Simulation summary

* FeNi₂OF₅ (space group No. 109): r2SCAN+U (remark: the magnetic order is undecided) net spin moment 0.0 μB per atom